V substituting for Hf in C15 HfZn2 [Fd-3m] (1 in 8) was studied in LDA, where its electronic DOS in a window of about ±0.4 eV centered on the Fermi energy equals 0.777 states/eV per atom, its near-E_F spin polarization equals -11.84 %, its net spin magnetisation per cell equals 3.453 μB and its maximum spin magnetic moment on a single atom equals 2.364 μB.